crystal, case, functional, remark, initial-state chemical shift of the Zn 1s binding energy from its mean in the defect-free film [eV], initial-state Zn 1s core-level shift (CLS) from the same atom's binding energy in the pristine structure [eV]
amorphous InGaZnO4 of low density (5.24 g/cm³), "Zn atom (bonded to 5 O; 3.65 Å from the defect) at an O vacancy (charge 0; the missing O was bonded to 2 Ga and 2 Zn; nearest metals Ga at 1.5 Å, Ga at 1.6 Å, Zn at 2.5 Å, Zn at 3.3 Å and Zn at 3.6 Å)", DFT-r2SCAN, not checked against measurements; a learned potential made the glass; with the core hole its sign may differ, -0.53, -0.20